According to PBE0, C18H8N4O2 in C2/m has a theoretical VBM–CBM gap of 3.55 eV.

At the DFT (r2SCAN) level, Au3 Ga6 Pd1 in P3m1 (under an applied pressure of 4 GPa) shows a theoretical VBM–CBM gap of 0.00 eV.

At the evGW0@r2SCAN level, Al1 O6 Sc1 Zn3 in R3m shows a theoretical VBM–CBM gap of 4.47 eV.

At the HSE06+D3 level, H3 Li1 O2 in C2/m (biaxially strained by +1.5% in the (001) plane, cell otherwise fixed) shows a theoretical VBM–CBM gap of 6.73 eV.

At the DFT (r2SCAN) level, F4 O2 Rb2 Te1 in I4/m shows a theoretical VBM–CBM gap of 4.01 eV.

At the HISS level, sulfur (S) in I4/mmm (under an applied pressure of 1 GPa) shows a theoretical VBM–CBM gap of 0.00 eV. Experimentally, S (Fddd) at ambient pressure has a band gap of 2.6 eV (300 K).

According to hybrid DFT (HSE06), Cd1 Pb2 Sn1 Te4 in P4/mmm (ordered, space group P4mm, 57% unlike pairs) has a theoretical VBM–CBM gap of 0.00 eV.

According to hybrid DFT (HSE06), Rh1 Sn4 in P3_121 (under an applied pressure of 1.5 GPa) has a theoretical VBM–CBM gap of 0.00 eV.

According to DFT (LDA), Cu4AuIn in C2/m has a theoretical VBM–CBM gap of 0.00 eV.

At the hybrid DFT (HSE06) level, Au1 Ca1 Cd1 La1 in F-43m shows a theoretical VBM–CBM gap of 0.00 eV.

At the r2SCAN+rVV10 level, H8 N2 S2 Sn4 in C2/c (biaxially strained by +2% in the (001) plane, cell otherwise fixed) shows a theoretical VBM–CBM gap of 1.87 eV.

According to HSE06+D3(BJ), ordered SnS0.5Se1.5 in P3m1 (lattice fixed to that of Mo2SSe3) has a theoretical VBM–CBM gap of 0.00 eV.